the Mg2RhZn3(21-31) surface (R-3m, No. 166) was studied in r2SCAN, where its work function equals 3.9 eV. Within r2SCAN, InWO4 (P-1, No. 2) is found to have a density of 6.91 g/cm³ and a cohesive energy of 5.68 eV/atom. Within HSE06, as a correction to r2SCAN, the ilmenite-type lithium niobate(0001) surface is found to have an electron affinity by HSE06 of 2.13 eV and an ionisation energy by HSE06 at the most stable face of 7.74 eV. In the lab, LiNbO3 (R3c) shows an electron affinity of 1.5 eV. Cr on Hf's site in HfZr3O8 (P1) was studied in the study of a defect in HSE06 (on r2SCAN's structures), where its defect's donor level by HSE06, below the conduction-band bottom equals 4.50 eV, its defect's acceptor level by HSE06, above the valence-band top equals 1.64 eV and its defect's deepest level by HSE06, from the nearer band edge equals 1.64 eV. ZrFeAl (Cmcm) was studied in r2SCAN, where its shear modulus equals 79 GPa and its Young's modulus equals 192 GPa. RhW7S16 (P1) was studied in HSE06+D3, where its calculated band gap equals 0.0 eV. Zr2Be2Zn (P4/mbm, No. 127) was studied in r2SCAN, where its volume equals 15 Å³ per atom. CsAgO (I4/mmm) was studied in HSE06, where its calculated band gap equals 2.7 eV. HfZr5N5 (C2/m, No. 12) was studied in the RPA on the bulk modulus (on r2SCAN's orbitals), where its bulk modulus by the RPA equals 238 GPa. the Hf3SnN(011) surface (Cmcm, No. 63) was studied in LDA, where its surface energy equals 2.0 J/m². HoFeCo (Imma, No. 74) was studied in r2SCAN, where its root-mean-square Fermi velocity equals 3.84 10⁵ m/s, its plasma frequency along a equals 3.87 eV, its plasma frequency along b equals 3.40 eV and its plasma frequency along c equals 3.33 eV. Within r2SCAN, polar orthorhombic zirconia is found to have a depth of the self-trapped electron's level of 0.97 eV, an electron self-trapping energy of 0.28 eV and a depth of the level of an electron self-trapped on Zr of 0.97 eV. Within HSE06+D3, ordered In0.5Al0.5Sb (P-4m2, No. 115) is found to have a calculated band gap of 1.4 eV. Within RPBE, the Cs5AuBi2(0001) surface (R-3m, No. 166) (remark: relaxed again to a volume 14% larger than its try's) is found to have an adsorption energy of C by RPBE of 5.20 eV. NiIr14 (P4_2/mnm, No. 136) was studied in r2SCAN, where its formation energy equals 0.4 eV per atom. Nb12Ga3Sb (Pmmm, No. 47) was studied in r2SCAN, where its formation energy equals -0.3 eV per atom. SbAsS3 (Pnma, No. 62) was studied in r2SCAN+D4, where its calculated band gap equals 1.6 eV. When SbAsS3 (amorphous) is measured, the optical gap is 1.87 eV (film, 298 K, indirect allowed Tauc fit, after 532 nm laser illumination, optical transmission). the Fe13Co3(001) surface (P4/mmm, No. 123) was studied in r2SCAN, where its surface energy equals 2.6 J/m². Within r2SCAN, calcium orthogermanate (Ca2GeO4) (Pnma, No. 62) is found to have a bulk modulus of 93 GPa. Pr7P5Te (Cmcm, No. 63) was studied in r2SCAN (remark: 4f moments left out; the magnetic order is undecided), where its largest atomic moment equals 0.07 μB, its magnetisation equals 0.02 T and its size of the spin polarisation at Fermi level equals 7 %. CaAlSiH (P3m1, No. 156) was studied in r2SCAN, where its density equals 2.29 g/cm³, its energy above competing phases equals 5 meV/atom and its cohesive energy equals 3.64 eV/atom. Within r2SCAN+rVV10, K2Cu2SnTe4 (Fmm2, No. 42) is found to have a density of 5.32 g/cm³, an energy above competing phases of 22 meV/atom and a cohesive energy of 3.17 eV/atom. Within r2SCAN, Cu12GaSi3 (P4/mmm, No. 123) is found to have a formation energy of -0.1 eV per atom. Mg16ZrSn8Ge7P32 (I-4, No. 82) was studied in r2SCANh, where its calculated band gap equals 2.2 eV.